Computed values

Calculations on AlB2-type VB2 (P6/mmm) (r2SCAN structure) with r²SCAN + Boltzmann transport with a constant mean free path (remark: this method missed its lab check; the bands' parts of the mean Hall coefficient nearly cancel, so unequal scattering could change even its sign) yield an ordinary weak-field Hall coefficient at 295 K (negative if electron-like) (field along a) of -0.215 ×10⁻¹⁰ m³/C, an ordinary weak-field Hall coefficient at 295 K (negative if electron-like) (field along c) of -0.190 ×10⁻¹⁰ m³/C and an ordinary weak-field Hall coefficient at 295 K (negative if electron-like) (averaged over directions) of -0.207 ×10⁻¹⁰ m³/C.
Calculations on YCBr (C2/m) (r2SCAN structure, axes b < a < c) with r²SCAN + Boltzmann transport with a constant mean free path (remark: this method missed its lab check; without dispersion, so weakly bound layers or chains may lie too far apart; so anisotropic that a polycrystal's value can lie far from the mean; numerically unsure, as it hardly conducts in one direction) yield an ordinary weak-field Hall coefficient at 295 K (negative if electron-like) (averaged over directions) of -5.00 ×10⁻¹⁰ m³/C.
With r²SCAN+SOC + Boltzmann transport with a constant mean free path, we obtain for L10 PdZn (P4/mmm) (r2SCAN structure) (remark: the same calculation in r2SCAN missed its lab check; the mean Hall coefficient's sign depends on the scattering that is assumed; so anisotropic that a polycrystal's value can lie far from the mean) an ordinary weak-field Hall coefficient at 295 K (negative if electron-like) (field along a) of -0.417 ×10⁻¹⁰ m³/C, an ordinary weak-field Hall coefficient at 295 K (negative if electron-like) (field along c) of 0.712 ×10⁻¹⁰ m³/C and an ordinary weak-field Hall coefficient at 295 K (negative if electron-like) (averaged over directions) of -0.040 ×10⁻¹⁰ m³/C.
Calculations on ScCd₇ (Cmcm) (after r2SCAN structural relaxation, unit cell with a < c < b) with PBEsol + Boltzmann transport with a constant relaxation time (remark: the same calculation in r2SCAN missed its lab check on Hall coefficients for a constant mean free path; the mean Hall coefficient's sign depends on the scattering that is assumed) yield an ordinary weak-field Hall coefficient at 295 K (negative if electron-like) (field along a) of -2.42 ×10⁻¹⁰ m³/C, an ordinary weak-field Hall coefficient at 295 K (negative if electron-like) (field along b) of -3.36 ×10⁻¹⁰ m³/C, an ordinary weak-field Hall coefficient at 295 K (negative if electron-like) (field along c) of -3.90 ×10⁻¹⁰ m³/C and an ordinary weak-field Hall coefficient at 295 K (negative if electron-like) (averaged over directions) of -3.23 ×10⁻¹⁰ m³/C.
With r²SCAN+SOC + Boltzmann transport with a constant mean free path, we obtain for Td-NbIrTe₄ (r2SCAN-relaxed structure, a < b < c) (remark: the same calculation in r2SCAN missed its lab check; without dispersion, so weakly bound layers or chains may lie too far apart; its Fermi surface is small, so slight doping could change this greatly; so anisotropic that a polycrystal's value can lie far from the mean) an ordinary weak-field Hall coefficient at 295 K (negative if electron-like) (field along a) of 214 ×10⁻¹⁰ m³/C, an ordinary weak-field Hall coefficient at 295 K (negative if electron-like) (field along b) of 124 ×10⁻¹⁰ m³/C, an ordinary weak-field Hall coefficient at 295 K (negative if electron-like) (field along c) of -216 ×10⁻¹⁰ m³/C and an ordinary weak-field Hall coefficient at 295 K (negative if electron-like) (averaged over directions) of 40.8 ×10⁻¹⁰ m³/C.
Calculations on YRhIn (P6̄2m) (structure optimized with r2SCAN) with r²SCAN+SOC + Boltzmann transport with a constant mean free path (remark: the same calculation in r2SCAN missed its lab check; so anisotropic that a polycrystal's value can lie far from the mean) yield an ordinary weak-field Hall coefficient at 295 K (negative if electron-like) (field along a) of -1.19 ×10⁻¹⁰ m³/C, an ordinary weak-field Hall coefficient at 295 K (negative if electron-like) (field along c) of -2.20 ×10⁻¹⁰ m³/C and an ordinary weak-field Hall coefficient at 295 K (negative if electron-like) (averaged over directions) of -1.53 ×10⁻¹⁰ m³/C.
With HSE06 + Boltzmann transport with a constant mean free path, we obtain for FeB-type HfSi (relaxed using the r2SCAN functional, b the shortest axis and a the longest) (remark: the same calculation in r2SCAN missed its lab check) an ordinary weak-field Hall coefficient at 295 K (negative if electron-like) (field along a) of -7.42 ×10⁻¹⁰ m³/C, an ordinary weak-field Hall coefficient at 295 K (negative if electron-like) (field along b) of -23.7 ×10⁻¹⁰ m³/C, an ordinary weak-field Hall coefficient at 295 K (negative if electron-like) (field along c) of -3.64 ×10⁻¹⁰ m³/C and an ordinary weak-field Hall coefficient at 295 K (negative if electron-like) (averaged over directions) of -11.6 ×10⁻¹⁰ m³/C.
With PBEsol + Boltzmann transport with a constant mean free path, we obtain for LuNiAl₂ (Cmcm) (after r2SCAN structural relaxation, unit cell with a < c < b) (remark: the same calculation in r2SCAN missed its lab check; a component's sign depends on the scattering that is assumed; so anisotropic that a polycrystal's value can lie far from the mean) an ordinary weak-field Hall coefficient at 295 K (negative if electron-like) (field along a) of 1.75 ×10⁻¹⁰ m³/C, an ordinary weak-field Hall coefficient at 295 K (negative if electron-like) (field along b) of 4.21 ×10⁻¹⁰ m³/C, an ordinary weak-field Hall coefficient at 295 K (negative if electron-like) (field along c) of 2.60 ×10⁻¹⁰ m³/C and an ordinary weak-field Hall coefficient at 295 K (negative if electron-like) (averaged over directions) of 2.85 ×10⁻¹⁰ m³/C.
Calculations on Li₂Pd₃B (P4₃32) (structure optimized with r2SCAN) with LAK + Boltzmann transport with a constant relaxation time (remark: the same calculation in r2SCAN missed its lab check on Hall coefficients for a constant mean free path) yield an ordinary weak-field Hall coefficient at 295 K (negative if electron-like) of -20.1 ×10⁻¹⁰ m³/C.
With HSE06 + Boltzmann transport with a constant relaxation time, we obtain for LiRh₂Si₂ (P4/mbm) (structure optimized with r2SCAN) (remark: the same calculation in r2SCAN missed its lab check on Hall coefficients for a constant mean free path; the mean Hall coefficient's sign depends on the scattering that is assumed) an ordinary weak-field Hall coefficient at 295 K (negative if electron-like) (field along a) of 0.571 ×10⁻¹⁰ m³/C, an ordinary weak-field Hall coefficient at 295 K (negative if electron-like) (field along c) of -6.69 ×10⁻¹⁰ m³/C and an ordinary weak-field Hall coefficient at 295 K (negative if electron-like) (averaged over directions) of -1.85 ×10⁻¹⁰ m³/C.
With r²SCAN + Boltzmann transport with a constant relaxation time, we obtain for YCd₃ (Fm3̄m) (structure optimized with r2SCAN) (remark: this method missed its lab check on Hall coefficients for a constant mean free path) an ordinary weak-field Hall coefficient at 295 K (negative if electron-like) of -4.06 ×10⁻¹⁰ m³/C.
Calculations on LuPtP (P6̄m2) (structure optimized with r2SCAN) with HSE06 + Boltzmann transport with a constant relaxation time (remark: the same calculation in r2SCAN missed its lab check on Hall coefficients for a constant mean free path; the lattice has imaginary phonons at 295 K in one or more functionals; a component's sign depends on the scattering that is assumed) yield an ordinary weak-field Hall coefficient at 295 K (negative if electron-like) (field along a) of 0.136 ×10⁻¹⁰ m³/C, an ordinary weak-field Hall coefficient at 295 K (negative if electron-like) (field along c) of 13.8 ×10⁻¹⁰ m³/C and an ordinary weak-field Hall coefficient at 295 K (negative if electron-like) (averaged over directions) of 4.70 ×10⁻¹⁰ m³/C.
Calculations on Sr₂N (R3̄m) (structure optimized with r2SCAN) with PBEsol + Boltzmann transport with a constant mean free path (remark: the same calculation in r2SCAN missed its lab check; without dispersion, so weakly bound layers or chains may lie too far apart; so anisotropic that a polycrystal's value can lie far from the mean) yield an ordinary weak-field Hall coefficient at 295 K (negative if electron-like) (field along a) of -3.30 ×10⁻¹⁰ m³/C, an ordinary weak-field Hall coefficient at 295 K (negative if electron-like) (field along c) of -5.35 ×10⁻¹⁰ m³/C and an ordinary weak-field Hall coefficient at 295 K (negative if electron-like) (averaged over directions) of -3.99 ×10⁻¹⁰ m³/C.
Calculations on Y₂Zn₁₇ (R3̄m) (structure optimized with r2SCAN) with HSE06 + Boltzmann transport with a constant relaxation time (remark: the same calculation in r2SCAN missed its lab check on Hall coefficients for a constant mean free path; the mean Hall coefficient's sign depends on the scattering that is assumed; may not be converged) yield an ordinary weak-field Hall coefficient at 295 K (negative if electron-like) (field along a) of -1.21 ×10⁻¹⁰ m³/C, an ordinary weak-field Hall coefficient at 295 K (negative if electron-like) (field along c) of 0.662 ×10⁻¹⁰ m³/C and an ordinary weak-field Hall coefficient at 295 K (negative if electron-like) (averaged over directions) of -0.585 ×10⁻¹⁰ m³/C.
With LAK + Boltzmann transport with a constant mean free path, we obtain for LaCoSi₃ (I4mm) (structure optimized with r2SCAN) (remark: the same calculation in r2SCAN missed its lab check) an ordinary weak-field Hall coefficient at 295 K (negative if electron-like) (field along a) of 1.24 ×10⁻¹⁰ m³/C, an ordinary weak-field Hall coefficient at 295 K (negative if electron-like) (field along c) of 0.380 ×10⁻¹⁰ m³/C and an ordinary weak-field Hall coefficient at 295 K (negative if electron-like) (averaged over directions) of 0.952 ×10⁻¹⁰ m³/C.
With LAK + Boltzmann transport with a constant mean free path, we obtain for α-Zr (P63/mmc) (r2SCAN structure) (remark: the same calculation in r2SCAN missed its lab check) an ordinary weak-field Hall coefficient at 295 K (negative if electron-like) (field along a) of -2.61 ×10⁻¹⁰ m³/C, an ordinary weak-field Hall coefficient at 295 K (negative if electron-like) (field along c) of 0.581 ×10⁻¹⁰ m³/C and an ordinary weak-field Hall coefficient at 295 K (negative if electron-like) (averaged over directions) of -1.54 ×10⁻¹⁰ m³/C.
With HSE06 + Boltzmann transport with a constant mean free path, we obtain for SnNbS₂ (P6₃/mmc) (structure optimized with r2SCAN) (remark: the same calculation in r2SCAN missed its lab check; the mean Hall coefficient's sign depends on the scattering that is assumed; so anisotropic that a polycrystal's value can lie far from the mean) an ordinary weak-field Hall coefficient at 295 K (negative if electron-like) (field along a) of -0.749 ×10⁻¹⁰ m³/C, an ordinary weak-field Hall coefficient at 295 K (negative if electron-like) (field along c) of -1.33 ×10⁻¹⁰ m³/C and an ordinary weak-field Hall coefficient at 295 K (negative if electron-like) (averaged over directions) of -0.942 ×10⁻¹⁰ m³/C.
With r²SCAN+SOC + Boltzmann transport with a constant relaxation time, we obtain for Pd₅GaAs (P4/mmm) (structure optimized with r2SCAN) (remark: the same calculation in r2SCAN missed its lab check on Hall coefficients for a constant mean free path) an ordinary weak-field Hall coefficient at 295 K (negative if electron-like) (field along a) of 5.84 ×10⁻¹⁰ m³/C, an ordinary weak-field Hall coefficient at 295 K (negative if electron-like) (field along c) of 1.14 ×10⁻¹⁰ m³/C and an ordinary weak-field Hall coefficient at 295 K (negative if electron-like) (averaged over directions) of 4.27 ×10⁻¹⁰ m³/C.
Calculations on Pd₃Pb₂Te₂ (Pmmn) (after r2SCAN structural relaxation, unit cell with a < c < b) with LAK + Boltzmann transport with a constant relaxation time (remark: the same calculation in r2SCAN missed its lab check on Hall coefficients for a constant mean free path) yield an ordinary weak-field Hall coefficient at 295 K (negative if electron-like) (field along a) of 0.352 ×10⁻¹⁰ m³/C, an ordinary weak-field Hall coefficient at 295 K (negative if electron-like) (field along b) of -3.71 ×10⁻¹⁰ m³/C, an ordinary weak-field Hall coefficient at 295 K (negative if electron-like) (field along c) of -8.31 ×10⁻¹⁰ m³/C and an ordinary weak-field Hall coefficient at 295 K (negative if electron-like) (averaged over directions) of -3.89 ×10⁻¹⁰ m³/C.
With LAK + Boltzmann transport with a constant mean free path, we obtain for SrAu₂Ga₂ (P4/nmm) (structure optimized with r2SCAN) (remark: the same calculation in r2SCAN missed its lab check; the mean Hall coefficient's sign depends on the scattering that is assumed; so anisotropic that a polycrystal's value can lie far from the mean) an ordinary weak-field Hall coefficient at 295 K (negative if electron-like) (field along a) of 0.687 ×10⁻¹⁰ m³/C, an ordinary weak-field Hall coefficient at 295 K (negative if electron-like) (field along c) of 0.670 ×10⁻¹⁰ m³/C and an ordinary weak-field Hall coefficient at 295 K (negative if electron-like) (averaged over directions) of 0.682 ×10⁻¹⁰ m³/C.
Calculations on YNiSi₃ (Cmmm) (after r2SCAN structural relaxation, unit cell with a < c < b) with PBEsol + Boltzmann transport with a constant mean free path (remark: the same calculation in r2SCAN missed its lab check; a component's sign depends on the scattering that is assumed; so anisotropic that a polycrystal's value can lie far from the mean) yield an ordinary weak-field Hall coefficient at 295 K (negative if electron-like) (field along a) of -0.710 ×10⁻¹⁰ m³/C, an ordinary weak-field Hall coefficient at 295 K (negative if electron-like) (field along b) of 4.85 ×10⁻¹⁰ m³/C, an ordinary weak-field Hall coefficient at 295 K (negative if electron-like) (field along c) of -3.97 ×10⁻¹⁰ m³/C and an ordinary weak-field Hall coefficient at 295 K (negative if electron-like) (averaged over directions) of 0.057 ×10⁻¹⁰ m³/C.
With r²SCAN + Boltzmann transport with a constant relaxation time, we obtain for Pd₂As (P6̄2m) (structure optimized with r2SCAN) (remark: this method missed its lab check on Hall coefficients for a constant mean free path) an ordinary weak-field Hall coefficient at 295 K (negative if electron-like) (field along a) of 0.382 ×10⁻¹⁰ m³/C, an ordinary weak-field Hall coefficient at 295 K (negative if electron-like) (field along c) of 0.610 ×10⁻¹⁰ m³/C and an ordinary weak-field Hall coefficient at 295 K (negative if electron-like) (averaged over directions) of 0.458 ×10⁻¹⁰ m³/C.
With r²SCAN + Boltzmann transport with electron-phonon scattering, we obtain for Ni₃Sn₄ (C2/m) (setting with b shortest and a longest) (remark: this method missed its lab check on Hall coefficients for a constant mean free path; so anisotropic that a polycrystal's value can lie far from the mean) an ordinary weak-field Hall coefficient at 295 K (negative if electron-like) (averaged over directions) of 2.17 ×10⁻¹⁰ m³/C and a phonon-limited Hall mobility at 295 K (from the means over directions) of 17 cm²/(V s).
With LAK + Boltzmann transport with a constant mean free path, we obtain for La₃In₄Ge (I4/mcm) (structure optimized with r2SCAN) (remark: the same calculation in r2SCAN missed its lab check; the mean Hall coefficient's sign depends on the scattering that is assumed) an ordinary weak-field Hall coefficient at 295 K (negative if electron-like) (field along a) of -0.970 ×10⁻¹⁰ m³/C, an ordinary weak-field Hall coefficient at 295 K (negative if electron-like) (field along c) of 6.23 ×10⁻¹⁰ m³/C and an ordinary weak-field Hall coefficient at 295 K (negative if electron-like) (averaged over directions) of 1.43 ×10⁻¹⁰ m³/C.
With r²SCAN+SOC + Boltzmann transport with a constant relaxation time, we obtain for OsSi2 (C2/m) (r2SCAN structure, axes b < c < a) (remark: the same calculation in r2SCAN missed its lab check on Hall coefficients for a constant mean free path; it has a gap, or nearly one, in some functional, so may be no metal; a component's sign depends on the scattering that is assumed; so anisotropic that a polycrystal's value can lie far from the mean) an ordinary weak-field Hall coefficient at 295 K (negative if electron-like) (averaged over directions) of -39.7 ×10⁻¹⁰ m³/C.
With PBEsol + Boltzmann transport with a constant relaxation time, we obtain for CaPd₃O₄ (Pm3̄n) (structure optimized with r2SCAN) (remark: the same calculation in r2SCAN missed its lab check on Hall coefficients for a constant mean free path; it has a gap, or nearly one, in some functional, so may be no metal) an ordinary weak-field Hall coefficient at 295 K (negative if electron-like) of 23.4 ×10⁻¹⁰ m³/C.
Calculations on CaAuBi (P63mc) (r2SCAN structure) with LAK + Boltzmann transport with a constant mean free path (remark: the same calculation in r2SCAN missed its lab check; without dispersion, so weakly bound layers or chains may lie too far apart; its Fermi surface is small, so slight doping could change this greatly; the mean Hall coefficient's sign depends on the scattering that is assumed; so anisotropic that a polycrystal's value can lie far from the mean) yield an ordinary weak-field Hall coefficient at 295 K (negative if electron-like) (field along a) of 57.6 ×10⁻¹⁰ m³/C, an ordinary weak-field Hall coefficient at 295 K (negative if electron-like) (field along c) of -75.4 ×10⁻¹⁰ m³/C and an ordinary weak-field Hall coefficient at 295 K (negative if electron-like) (averaged over directions) of 13.3 ×10⁻¹⁰ m³/C.
With LAK + Boltzmann transport with a constant relaxation time, we obtain for LuAu₃Al₇ (R3̄c) (structure optimized with r2SCAN) (remark: the same calculation in r2SCAN missed its lab check on Hall coefficients for a constant mean free path; so anisotropic that a polycrystal's value can lie far from the mean) an ordinary weak-field Hall coefficient at 295 K (negative if electron-like) (field along a) of 7.96 ×10⁻¹⁰ m³/C, an ordinary weak-field Hall coefficient at 295 K (negative if electron-like) (field along c) of 1.22 ×10⁻¹⁰ m³/C and an ordinary weak-field Hall coefficient at 295 K (negative if electron-like) (averaged over directions) of 5.71 ×10⁻¹⁰ m³/C.
Calculations on YIr₄B₄ (P4₂/n) (structure optimized with r2SCAN) with r²SCAN + Boltzmann transport with a constant mean free path (remark: this method missed its lab check; so anisotropic that a polycrystal's value can lie far from the mean) yield an ordinary weak-field Hall coefficient at 295 K (negative if electron-like) (field along a) of 5.55 ×10⁻¹⁰ m³/C, an ordinary weak-field Hall coefficient at 295 K (negative if electron-like) (field along c) of 0.465 ×10⁻¹⁰ m³/C and an ordinary weak-field Hall coefficient at 295 K (negative if electron-like) (averaged over directions) of 3.86 ×10⁻¹⁰ m³/C.
With PBEsol + Boltzmann transport with a constant relaxation time, we obtain for Ba₃Ge₅ (Cmcm) (r²SCAN meta-GGA geometry, axes labelled c, a, b from longest to shortest) (remark: the same calculation in r2SCAN missed its lab check on Hall coefficients for a constant mean free path; a component's sign depends on the scattering that is assumed) an ordinary weak-field Hall coefficient at 295 K (negative if electron-like) (field along a) of 10.3 ×10⁻¹⁰ m³/C, an ordinary weak-field Hall coefficient at 295 K (negative if electron-like) (field along b) of 9.53 ×10⁻¹⁰ m³/C, an ordinary weak-field Hall coefficient at 295 K (negative if electron-like) (field along c) of 3.49 ×10⁻¹⁰ m³/C and an ordinary weak-field Hall coefficient at 295 K (negative if electron-like) (averaged over directions) of 7.77 ×10⁻¹⁰ m³/C.
With LAK + Boltzmann transport with a constant relaxation time, we obtain for BaNb₇O₉ (P4/mmm) (structure optimized with r2SCAN) (remark: the same calculation in r2SCAN missed its lab check on Hall coefficients for a constant mean free path; so anisotropic that a polycrystal's value can lie far from the mean) an ordinary weak-field Hall coefficient at 295 K (negative if electron-like) (field along a) of -1.48 ×10⁻¹⁰ m³/C, an ordinary weak-field Hall coefficient at 295 K (negative if electron-like) (field along c) of -2.85 ×10⁻¹⁰ m³/C and an ordinary weak-field Hall coefficient at 295 K (negative if electron-like) (averaged over directions) of -1.93 ×10⁻¹⁰ m³/C.
Calculations on ZrCu2Cd (Fm-3m) (r2SCAN structure) with r²SCAN+SOC + Boltzmann transport with a constant mean free path (remark: the same calculation in r2SCAN missed its lab check) yield an ordinary weak-field Hall coefficient at 295 K (negative if electron-like) of 3.76 ×10⁻¹⁰ m³/C.